Calculated properties

Formula	Symmetry	System	Method	Remark	Result
ferroelectric orthorhombic hafnia	-	fluorine–aluminum complex (F(O)–Al(Hf)), charge +1, spin 1/2, on the O site with 3 Hf at a mean 2.10 Å, about C1 symmetry, nucleus: Hf with 7 O at 2.08 to 2.24 Å, 3.6 Å from the atom with the most spin	HSE06 hybrid DFT	a lower, rearranged state exists; the electron may be partly the host's own	net unpaired spin inside the atomic Voronoi polyhedron -0.002 electrons; d contribution to the site's PAW-sphere spin magnetisation -0.002 electrons
4H-SiC	P63mc	F on C's site next to P on C's site, 4H polytype, charge +1, spin 1/2, on the quasi-cubic site of C and the quasi-cubic site of C, about C1 symmetry, nucleus: Si with 4 C at 1.87 to 1.90 Å, 2.98 Å from the atom with the most spin	DD-PBE0 on HSE06 geometries	-	net unpaired spin inside the atomic Voronoi polyhedron 0.017 electrons